r2SCAN+rVV10 gives mitrofanovite Pt3Te4 [R-3m] a reflectance dip wavelength of 700 nm and a reflectivity at the dip wavelength of 63 %.

r²SCAN gives ScZrPt$_{2}$ [Amm2] an absorptive part of the interband relative permittivity at 3 eV of 13 and an absorptive part of the interband relative permittivity at 5 eV of 9.8.

r²SCAN predicts that HfTiC2 [R-3m] has a C$_{abs}$/V of a small sphere in water (400–700 nm) of 14 μm²/μm³ and a C$_{abs}$/V of a small sphere in water (700–1350 nm) of 6.4 μm²/μm³.

r²SCAN predicts that Ca$_{4}$Th$_{3}$UN$_{8}$ [R$\bar{3}$m] has an average Bader charge of Ca of 1.45 e, an average Bader charge of Th of 2.28 e, an average Bader charge of U of 2.25 e and an average Bader charge of N of -1.86 e.